[r2SCAN shifted to the HSE06 gap + spin-orbit coupling] Ba4BiSbO [Cmcm]: RI at 589 nm (along a) = 3.29, real part of the refractive index for E ∥ b at 589 nm = 3.64, refractive index at 589 nm for light polarized along c = 3.35